Co2 Ge1 Mn1 (Fm-3m), Cr_{Mn} defect, Cr doping level: 12.5% by DFT-PBEsol → electronic density of states near the Fermi level (within about 0.4 eV) 0.449 states/eV per atom, spin polarization P close to the Fermi level 63.29 %, total magnetic moment per cell 39 Bohr magnetons, maximum local spin moment 2.996 Bohr magnetons